DFT results

formula  space group  system  functional  theoretical bandgap [eV]
tetragonal AgSc3As2Se2  P-4m2, No. 115  at the lattice parameters of AgAl3As2Se2  DFT-PBEsol  0.60
AgAuBr2Cl2  P-1  -3% biaxial strain in the (001) plane  HSE06+D3(BJ)  1.37